We ran HSE06 on Cu at the Ge position (Cu_Ge) in rutile GeO2 (P4_2/mnm) (charge -1, spin 1, about D2h symmetry, nucleus: Ge with 6 O at 1.84 to 1.92 Å, 2.85 Å from the atom with the most spin, mean of 2 alike) and found that its ⁷³Ge NQCC (eQV_zz/h) is -24.3 MHz, its asymmetry of the EFG tensor is 0.50, its atomic spin population (Voronoi partitioning) is -0.001 electrons, its N_s↑ − N_s↓ in the atom's PAW sphere is -0.003 electrons and its net p-electron spin within the atom's projector augmented-wave sphere is -0.001 electrons.